crystal	case	functional	maximum C-Pt-N angle [°]
gaseous PtMe3(NH2)⁻	doublet, anion of: amidotrimethylplatinum	ωB97X-D3(BJ)	166